First-principles data

Task: estimate the BEEF-vdW on rescaled rev-vdW-DF2 geometries result for outward N diffusion at the (0001) facet of ferromagnetic Co (N overlayer of areal density 10.5 nm⁻² (5 atoms per cell), most weakly held atom rising from its optimal site 2.15 to 4.3 Å beneath the surface to its optimal site no more than 2.15 Å beneath it, remainder left adsorbed) (remark: not checked against measurements).
Answer: zero-point-exclusive overall barrier height 1.21 eV

Q: What does DD-PBE0 on HSE06 geometries give for Cr on Zr's site in monoclinic ZrO2 (P21/c) (charge -1, spin 3/2, about C1 symmetry, nucleus: Zr with 7 O at 2.05 to 2.31 Å, 3.3 Å from the atom with the most spin) (remark: not checked against measurements)?
A: The ⁹¹Zr quadrupole coupling constant C_Q is -28.5 MHz.

Q: What does ωB97X-D3(BJ) give for the reaction of GeCl4 with CH3C(O)OH to form GeCl3OC(CH3)(O) and HCl in the gas phase?
A: The reaction entropy change ΔS at 298 K and a pressure of 1 bar is -11.9 J/(mol K) and the change in zero-point energy on reaction is -11.9 kJ mol⁻¹.

Q: What does r2SCAN give for substitutional manganese on the aluminum site in ordered Ga0.125Al0.875N (Cm) (chemically ordered alloy, 4b site, 4 N neighbors, mean bond length 1.89 Å)?
A: The unpaired electron number in the q = +2 state is 2, the unpaired electron number in the q = +1 state is 3, the unpaired electron number in the q = 0 state is 4, the unpaired electron number in the q = -1 state is 5, the Mn local moment for q = +2 (PAW sphere) is 1.97 Bohr magnetons and the Mn local moment for q = +1 (PAW sphere) is 2.82 Bohr magnetons.

Q: What does ωB97M-V/SMD//B3LYP-D4 give for the first intermediate in the aqueous cleavage of the Si-O bond of Si(OSiH3)(OH)2-OH (a cluster model of SiO2) by HF with H3PO4 (3 further explicit waters, etchant at 1 mol/L, its parts already together, associative path; at this point: adduct)?
A: The Wiberg bond index of the Si–O bond to the leaving group is 0.65, the net atomic charge of the silicon centre from intrinsic atomic orbitals is 1.91 e, the leaving O atom charge (IAO) is -0.85 e and the WBI(Si–F, new bond) is 0.47.

Q: What does binary-encounter-Bethe (BEB) theory on G0W0 levels//ωB97X-D3(BJ) give for gaseous Au(N2) (name: (dinitrogen)gold) (remark: not checked against measurements)?
A: The σ_ion (total, electron impact, 10 eV) is 0.167 Å², the σ_ion (total, electron impact, 12 eV) is 0.779 Å², the σ_ion (total, electron impact, 15 eV) is 2.10 Å², the σ_ion (total, electron impact, 20 eV) is 4.17 Å², the σ_ion (total, electron impact, 30 eV) is 7.09 Å² and the σ_ion (total, electron impact, 50 eV) is 9.42 Å².

Task: estimate the ωB97M-V//ωB97X-D3(BJ) result for the gas-phase dissociation SbH(NEtMe)2⁺ → SbH(NEtMe)⁺ + NEtMe (remark: not checked against measurements).
Answer: energy change on dissociation at 0 K 1.68 eV

Task: estimate the BEEF-vdW on rev-vdW-DF2 geometries result for an ordered monolayer of the phosphonic acid C11H25O3P (R-PO(OH)2 → RPO3H* + ½ H2, R = undecyl) on bare Ni(111) (3.21 molecules per nm², 1 per cell) (remark: not checked against measurements).
Answer: reaction energy per molecule relative to the uncoated surface and gas-phase molecules (negative = favorable) -1.68 eV and work function of the bare surface 5.28 eV

Q: What does TASK on r2SCAN geometries give for In2O3 (Ia-3) with P on 3.12% of the In sites (9.5×10²⁰ cm⁻³) (periodic array of neutral dopants, site beside 6 O, at the undoped r2SCAN lattice, site symmetry 2, no spin-orbit coupling) (remark: not checked against measurements)?
A: The v_doped/v_undoped (band velocity at the Fermi surface, supercell folding corrected) is 0.98, the spectral weight of the band crossing E_F after unfolding is 88 %, the projection of the band onto P atoms at the Fermi surface is 0.6 % and the wavefunction weight of the undoped band on the replaced atom at k_F is 1.7 %.

Q: What does DLPNO-CCSD(T)/CBS//B3LYP-D4 plus ωB97M-V/SMD solvation give for the aqueous oxidation of the Si-P bond of Si(OH)3-PH2 (a cluster model of phosphorus-doped silicon) by H2O2 (extra explicit H2O: 3, etchant: 1 mol/L, path: alternative to lowest found, mechanism: multistep oxidation) (remark: this method missed its lab check)?
A: The activation free energy at 25 °C (largest rise from the reactants or any earlier minimum) is 104.2 kJ mol⁻¹.

Q: What does r2SCAN on r2SCAN+rVV10 geometries give for reacted CdMe2 (split into CH3Cd (on Cu) and CH3 (on Cu)) on bare Cu(111) slab (adsorption density 1.14 nm⁻²) (remark: other products may be lower)?
A: The surface work function in the presence of the adsorbate is 4.57 eV.

Task: estimate the LAK on r2SCAN geometries result for an In atom (bonded to 4 O; to 5 O without the defect; 3.83 Å from the defect) at an O vacancy holding one H (charge +1; as H on metal; the missing O was bonded to 3 Ga; nearest metals Ga at 1.9 Å, Ga at 2.1 Å, Ga at 2.4 Å, Ga at 3.4 Å and Ga at 3.6 Å) in amorphous indium gallium oxide with an atomic In:Ga ratio of 1:5 (remark: such values missed their lab check, which had only other elements; a learned potential made the glass; includes a lasting rearrangement of the glass; the sign means little, as η is near 1).
Answer: ¹¹⁵In quadrupolar coupling constant C_Q -328 MHz

Q: What does r2SCAN+rVV10 give for the etch step *RuF2 + *F → RuF3(g) (the Ru is an adatom, and takes F from the terrace) on Ru(10-10) with its terrace covered by 4.4 F per nm² (0.92 nm² slab cell) (remark: not checked against measurements; r2SCAN+rVV10's magnetism here may be an artefact; the open-shell product is less sure)?
A: The overall activation barrier including product desorption (maximum energy increase from any state to a subsequent one) is 4.73 eV.

Task: estimate the r2SCAN+rVV10 result for the etch step *RuCl2 + *Cl → RuCl3(g) (the Ru is an adatom, and takes Cl from the terrace) on (110) RuAl with 1.0 Cl nm⁻² on its terrace (1.00 nm² slab cell) (remark: not checked against measurements; its electronic state is in doubt; r2SCAN+rVV10's magnetism here may be an artefact).
Answer: kinetic barrier 0.79 eV and reverse barrier from an intermediate 0.15 eV

Q: What does r2SCAN on HSE06 geometries give for the complex formed by an oxygen-site vacancy and substitutional gallium on the hafnium site in ordered Hf0.5Zr0.5O2 (Pc) (polar orthorhombic phase, Hf and Zr in alternate (001) planes, charge -2, spin 1/2, on the O site with 2 Hf and 1 Zr at a mean 2.11 Å, about C1 symmetry, nucleus: Zr with 7 O at 2.04 to 2.25 Å, 3.52 Å from the atom with the most spin) (remark: not checked against measurements)?
A: The ⁹¹Zr quadrupole coupling constant C_Q is -19.7 MHz.

Q: What does PBE0-D3(BJ)//ωB97X-D3(BJ) give for the gas-phase dissociative electron attachment e⁻ + SbH2(NHtBu) → SbH2⁻ + NHtBu (remark: not checked against measurements)?
A: The thermodynamic energy threshold E_thr at 0 K is 0.95 eV.

Q: What does HSE06-D3(BJ)//r2SCAN+rVV10 with a ωB97M-V cluster correction give for the reaction O-NbF4* + H2O → O-NbF3(OH)* + HF (co-reactant's ligand exchange; following O-H* + NbF5 → O-NbF4* + HF; the grafted Nb is bonded to one O and one OH of the surface) on α-cristobalite SiO2(101) with 4.9 single silanols per nm² (1.63 nm² cell) (remark: not checked against measurements)?
A: The E_ads before reaction (negative = bound) is -0.85 eV, the reaction energy from separated reactants to separated products is 0.44 eV, the energy of the adsorbed products relative to the separated reactants, prior to desorption is 0.01 eV and the E_des of the gas-phase product is 0.43 eV.

Task: estimate the HSE06 result for vanadium (V, which isn't a vacancy) on Hf's site in monoclinic HfO2 (P21/c) (charge +2, spin 1/2, about C1 symmetry, nucleus: Hf with 7 O at 2.02 to 2.25 Å, 2.2 Å from the atom with the most spin) (remark: a lower, rearranged state exists).
Answer: integrated spin magnetization in the atom's Voronoi volume -0.007 electrons and integrated d spin density inside the atomic PAW sphere -0.007 electrons

Task: estimate the TASK on r2SCAN+rVV10 geometries result for Mo-site-doped 2H-MoS2 (P63/mmc) with an atomic ratio Re/(Mo + Re) of 2% (3.7×10²⁰ cm⁻³) (layered bulk crystal, periodic neutral dopants, pristine r2SCAN+rVV10 cell, no SOC) (remark: not checked against measurements; its carriers are neither clearly free nor bound).
Answer: doping-induced valence band edge shift (aligned at the host cores) -0.019 eV, Bloch spectral weight of the VB edge 99 %, fraction of the valence band edge state on rhenium 1.0 % and spin splitting at the top of the valence band (E_minority − E_majority) 0.007 eV

Task: estimate the rev-vdW-DF2 result for the band of the rock of CH3 bonded to N (mixed with the antisymmetric N-C stretch of CH3 bonded to N; the 3rd highest in wavenumber of 3 such; 2 modes per cell) at the reacting site after the step HfCp(NMe2)3 → Hf(C5H5)(NMe2)2* + NMe2* on bare p(2x2) Si(100) slab with buckled Si–Si dimers (1.2 nm² per periodic cell) (remark: the product may have lower forms).
Answer: intensity-weighted mean harmonic frequency 1036 1/cm

Task: estimate the r2SCAN result for an O atom (bonded to 1 Ga and 2 Zn; 3.76 Å from the defect) at interstitial H (charge +1; as a hydroxyl; nearest metals Ga at 2.4 Å, Zn at 2.5 Å, Ga at 2.6 Å, Zn at 3.1 Å and Zn at 3.1 Å) in amorphous Ga-Zn oxide (Ga:Zn = 1:1) (remark: such values missed their lab check; a learned potential made the glass; includes a lasting rearrangement of the glass).
Answer: oxygen-17 quadrupolar coupling C_Q 5.15 MHz and quadrupolar asymmetry 0.63

Task: estimate the r2SCAN result for a W atom (bonded to 2 O at 2.02 to 2.10 Å and 7 W at 2.67 to 3.20 Å; bonded to the added O; in the electrode's outer plane) at interstitial O (1.3 Å outside the electrode's outer plane) in a stack of amorphous Al2O3 between W(110) electrodes with 6.2 more O per nm² (remark: one small model of the interface; the stack has a lower, rebuilt form).
Answer: Bader partial charge q of tungsten (ground state) 0.60 e

Q: What does r2SCAN+rVV10 give for Hf0.5Zr0.5O2 + 6.25 at.% Y + 6.25 at.% Ta (cation basis), orthorhombic Pbca, antipolar (epitaxially strained to the (001) plane of the polar phase at 0% biaxial strain, in its own lowest-energy orientation, single Hf14Zr14Y2Ta2O64 SQS)?
A: The average AIM (Bader) charge of Y is 2.25 e, the average AIM (Bader) charge of Hf is 2.73 e, the average AIM (Bader) charge of Zr is 2.69 e, the average AIM (Bader) charge of Ta is 3.04 e and the average AIM (Bader) charge of O is -1.35 e.

Q: What does PBEsol ΔSCF on r2SCAN+rVV10 geometries give for a surface Rh atom (bonded to 9 Rh, and to Si of the adsorbate; 0.1 Å above the adsorbate-free surface's top heavy atom; one of 3 alike) beside the adsorbed product of the step SiMe3* → SiMe2* + Me* (earlier: SiMe3(NMe2) dissociates at its bond to NMe2) on bare Rh(111) (coverage 1.01 per nm²) (remark: its lab check passed, but had no case like this; the product may have lower forms)?
A: The Rh 3d5/2 binding energy (referenced to the Fermi level, calibrated to one measured line) is 306.91 eV and the E_B(Rh 3d5/2) − E_B(substrate Rh 3d5/2) is -0.31 eV.

Task: estimate the DD-r2SCAN result for substitutional nitrogen on the oxygen site in hafnon (hafnium orthosilicate) (spin state with total moment 0 μB for defect charge +1 and 1 μB for defect charge 0) (remark: one charge is never the lowest (negative U); the same atoms are lower as another defect; the spin is unsure; a lower electronic state was found; such values missed their lab check).
Answer: vertical luminescence energy for conduction-band electron capture, initial defect charge +1 1.43 eV and vertical optical ionization energy, hole to the valence band, initial charge state +1 7.16 eV

Q: What does HSE06 give for the complex formed by an oxygen-site vacancy and substitutional silicon on the lanthanum site in A-lanthanum(III) oxide (charge +2, spin 1/2, on the O site with 6 La at a mean 2.73 Å, about Cs symmetry, nucleus: La with 6 O at 2.33 to 2.66 Å, 3.85 Å from the atom with the most spin, mean of 2 alike) (remark: the isotropic part lacks core polarization)?
A: The ¹³⁹La isotropic hyperfine coupling constant is 186 MHz and the anisotropic ¹³⁹La hyperfine coupling constant b (A∥ = a + 2b) is 25.0 MHz.

Q: What does PBEsol on r2SCAN geometries give for Zn on Ta's site in Ta2AlC (P63/mmc) (remark: not checked against measurements)?
A: The defect formation energy of dissolved Zn, chemical potentials fixed by bulk Zn and bulk Ta is 2.79 eV.

Task: estimate the optB88-vdW//rev-vdW-DF2 result for the reaction Co(CO)4* → Co(CO)3* + CO* on Al/Co-terminated CoAl(110) precovered with 17.6 Co per nm² (0.91 nm² cell) (remark: the same calculation in rev-vdW-DF2 missed its lab check on clean surfaces' barriers; an adsorbed state may be short-lived; it may split as it lands).
Answer: intrinsic activation energy of the surface step, from the adsorbed reactant 0.36 eV

Task: estimate the DD-r2SCAN + one-dimensional multiphonon theory with HSE06 coupling result for C on Si's site next to interstitial F in 4H-SiC (P63mc) (on the hexagonal site of Si, net spin 1 μB at charge 0 and 0 μB at charge -1, in a metastable form at charge -1) (remark: one charge is never the lowest (negative U); the pair isn't bound at some charges; from an extrapolated curve; other routes probably dominate; such values missed their lab check badly, and real capture can be far faster).
Answer: hole capture cross section by direct multiphonon emission at 300 K for the defect in charge state -1 1.6e-21 cm²

Task: estimate the ωB97M-V/C-PCM//B3LYP-D4 result for the aqueous cleavage of the Hf-N bond of HfF3-NH2 (a cluster model of the oxidised surface of a nitride of Hf) by HF (3 further explicit waters, etchant at 1 mol/L, a path on which the metal first binds the new group) (remark: this method missed its lab check; includes the metal's uptake of water; the metal may hold too few waters).
Answer: free energy of the pre-reaction complex with respect to the isolated reactants at 25 °C -188.5 kJ mol⁻¹, ΔG_TS1 referenced to the separate reactants (Hf–F bond making and H transfer, T = 25 °C) -144.8 kJ mol⁻¹, relative free energy of the pre-cleavage intermediate carrying a new non-aqua ligand on the metal (25 °C, sum of isolated reactants set to zero) -225.4 kJ mol⁻¹, ΔG‡(TS2) with respect to the separated reactants for Hf–N bond scission at 25 °C -183.9 kJ mol⁻¹ and G(product complex) − G(separated reactants) at 25 °C -237.3 kJ mol⁻¹

Q: What does r2SCAN with a full core hole give for an O atom (of a hydroxyl; neighbours In at 2.19 Å (which has 5 O), In at 2.19 Å (6 O), In at 2.25 Å (5 O); H at 0.969 Å; 0.97 Å from the defect) at interstitial H (charge +1; as a hydroxyl; nearest metals In at 2.5 Å, In at 2.6 Å, In at 2.7 Å, Ga at 2.7 Å and Zn at 3.0 Å) in amorphous oxide with a metal composition of In:Ga:Zn = 5:1:6 (1 eV broadening, energies calibrated against the measured ZnO peak) (remark: not checked against measurements; a learned potential made the glass)?
A: The maximum cross-section σ_max of the 1st of 3 O K-edge absorption peaks is 1.73 Mb, the O K-edge XAS intensity at the top of peak 2 of 3 (as a cross section) is 0.92 Mb and the oxygen K-edge X-ray absorption cross section at peak 3 of 3 is 0.78 Mb.

Task: estimate the r2SCAN+rVV10 result for rock-salt GaN co-doped with 8.33 at.% Be and 8.33 at.% Sn (cation basis) (no applied stress, one SQS realization with cell contents Ga40Be4Sn4N48).
Answer: average AIM (Bader) charge of Ga 1.75 e, average AIM (Bader) charge of Sn 2.25 e, average AIM (Bader) charge of Be 1.73 e and average AIM (Bader) charge of N -1.79 e